Task: estimate the revPBE result for the Sr₂CN₂Cl₂(100) surface in C2/m, #12 (9.5-Å-thick slab).
Answer: surface energy 0.6 J/m²

Q: What does r2SCAN+rVV10 give for the RbSO₂F(001) surface in P2₁/m, #11 (13.6-Å-thick slab) (remark: doubtful: it includes the strain energy of another functional's geometry)?
A: The surface energy is 0.2 J/m².

Task: estimate the PET-MAD-S 1.6 (machine-learned potential) result for the (100) surface of NiCu5 in C2/m (8.2 Å film).
Answer: surface energy 1.7 J/m²

Q: What does r²SCAN give for the BaSi(100) surface in Cmcm, #63 (12.3-Å-thick slab)?
A: The surface energy is 0.9 J/m².